{"compound": "CsCuSnO3", "space_group": "Cmcm", "method": "r²SCAN+rVV10", "ρ [g/cm^3]": 4.97, "ΔE vs. competing phases [meV atom⁻¹]": 130, "cohesive energy [eV atom⁻¹]": 4.23}
{"compound": "Tb2OSeF2", "space_group": "P6_3/m", "method": "DFT-r2SCAN", "ρ [g/cm^3]": 7.76, "ΔE vs. competing phases [meV atom⁻¹]": -10}
{"compound": "Yb2ScTaO6", "space_group": "P-1", "method": "DFT-r2SCAN", "ρ [g/cm^3]": 8.38, "ΔE vs. competing phases [meV atom⁻¹]": 60, "cohesive energy [eV atom⁻¹]": 6.74}
{"compound": "Cu16B16PoSe16S15", "space_group": "P1", "method": "r²SCANh", "ρ [g/cm^3]": 5.20}